Formula	Space group	Case	Functional	Remark	Result
W(110)/amorphous Al₂O₃/W(110) with an excess of 6.2 O atoms nm⁻²	-	W atom (bonded to 2 O at 2.06 to 2.14 Å, 1 N at 2.13 Å and 6 W at 2.69 to 3.24 Å; bonded to the added N; in the electrode's outer plane) at N on O's site (1.2 Å outside the electrode's outer plane) in a stack	r2SCAN ΔSCF	atoms' shifts narrowly missed their lab check; one small model of the interface; the stack has a lower, rebuilt form	core-level W 4f binding-energy shift (relative to the same atom without the defect) -0.09 eV
ordered Hf₀.₅Zr₀.₅O₂	Pc, No. 7	La on the Hf site complexed with W on the Hf site, polar orthorhombic phase, Hf and Zr in alternate (001) planes, charge +1, atom: W with 7 O at 1.81 to 2.23 Å, part of the defect	r2SCAN ΔSCF	such values missed their lab check, which had only other elements	core-level W 4f binding-energy shift (relative to W on Hf's site at charge +2) -0.17 eV; initial-state part of the W 4f shift (relative to W on Hf's site at charge +2) -0.20 eV; final-state (screening) part of the W 4f shift (relative to W on Hf's site at charge +2) 0.03 eV
W(110)/monoclinic HfO₂(010)/W(110) with an excess of 5.6 O atoms nm⁻²	-	W atom (bonded to 10 W at 2.57 to 3.20 Å and 2 Hf at 3.22 to 3.56 Å; 2.0 Å from the defect's centre; in the electrode's outer plane) at an O vacancy (1.9 Å into the monoclinic HfO2(010) from the electrode's outer plane) in a stack	r2SCAN ΔSCF	atoms' shifts narrowly missed their lab check; one small model of the interface	core-level W 4f binding-energy shift (relative to the same atom without the defect) -0.47 eV
amorphous HfO₂ on single-layer WS₂	-	W atom (bonded to 5 S at 2.37 to 2.41 Å; 2.4 Å from the defect's centre; 3.0 Å into the monolayer WS2 from the other interface) at an S vacancy (charge -1; spin moment 1 μB; 1.5 Å into the monolayer WS2 from the interface) in a stack	HSE06 ΔSCF on HSE06+D3(BJ) geometries	atoms' shifts narrowly missed their lab check; one small model of the interface; the mean of any spin-split line	core-level W 4f binding-energy shift (relative to the same atom without the defect) -0.89 eV
2H-WS₂	P6₃/mmc, No. 194	Nb on the W site complexed with a missing S atom, 2H polytype, at the measured lattice, charge -1, atom: W with 5 S at 2.37 to 2.40 Å and 1 Nb at 3.05 Å, 2.4 Å from the defect	r2SCAN ΔSCF	such values missed their lab check, which had only other elements	core-level W 4f binding-energy shift (relative to the perfect crystal) -0.69 eV; initial-state part of the W 4f shift (relative to the perfect crystal) -0.61 eV; final-state (screening) part of the W 4f shift (relative to the perfect crystal) -0.08 eV